Computed values

- HCOOH* → CHOH* + O* on Ru(10-15) with 1.2 2,3-dimethylbutadiene molecules per nm² preadsorbed, 1.69 nm² cell, dmbd: 2,3-dimethylbutadiene: RPBE//rev-vdW-DF2 (remark: not checked against measurements; an adsorbed state may be short-lived) ΔE_rxn (species adsorbed separately) -0.76 eV
- α-cristobalite SiO2(101) with a single-silanol density of 4.9 nm⁻², band of the rock of CH3 bonded to O (4 modes per cell) at the reacting site after the step O-H* + SiPh(OMe)3 → O-SiPh(OMe)2* + MeOH, A_cell = 1.6 nm²: DFT (PBEsol) (remark: not checked against measurements; another conformer than in r2SCAN+rVV10; the product may have lower forms) IR intensity per cell with the field normal to the surface 40 km/mol
- hydroxylated α-Al2O3(0001) surface with 15.3 nm⁻² of bridging OH, reaction O-H* + AlH3(NMe3) → O-AlH2(NMe3)* + H2 (first ligand exchange), lateral cell size 1.37 nm²: rev-vdW-DF2//r²SCAN+rVV10 (remark: r2SCAN+rVV10 missed its lab check on barriers; a higher saddle may lie on the way) forward barrier from the adsorbed state 0.66 eV, TS energy relative to isolated reactants -0.43 eV, ΔE‡_rev (adsorbed products → TS) 1.17 eV
- initially bare Si(111), with adatoms and rest atoms (2×2), after adsorbing 5.9 HBr per nm², 1.53 nm² cell: r²SCAN+rVV10 (remark: a rebuilt layer, which a real surface needn't reach) ⟨q_Bader⟩, added H, CN_Si = 1 -0.65 e, average H–Si distance for added H with 1 bonded Si neighbours 1.480 Å
- monoclinic HfO2 [No. 14], Ta-Ba pair (TaHf–BaHf), N↑ − N↓ equivalent to 0 μB at q = +1 and 1 μB at q = 0: HSE06 hybrid DFT (remark: one charge is never the lowest (negative U); such energies were too low in their lab check) vertical photoluminescence energy for electron capture at charge +1 0.24 eV
- (111) face of bare rhodium, ordered monolayer of the thiol C11H24S (R-SH → RS* + ½ H2, R = undecyl), Γ = 4.6 molecules nm⁻², 2/cell: r²SCAN+rVV10 on rev-vdW-DF2 geometries (remark: not checked against measurements) monolayer formation energy per molecule from the uncoated substrate and the vapor (negative values favorable) -3.03 eV, work function of the surface without the monolayer 5.25 eV